Computed values

Crystal  System  Method  Remark  Electric quadrupole coupling constant C_Q of the O-17 nucleus [MHz]
amorphous InGaZnO4 of low density (5.53 g/cm³)  O atom (bonded to 1 In, 1 Ga and 1 Zn; 3.22 Å from the defect) at an O vacancy holding one H (charge -1; as H on metal; the missing O was bonded to 1 In, 1 Ga and 1 Zn; nearest metals Zn at 1.8 Å, In at 2.4 Å, Ga at 2.8 Å, In at 2.9 Å and Zn at 3.0 Å)  HSE06 on r²SCAN geometries  such values missed their lab check; a learned potential made the glass; metals trap two of the electrons, and in HSE06 such forms are almost never as stable as charge +1; includes a lasting rearrangement of the glass  6.23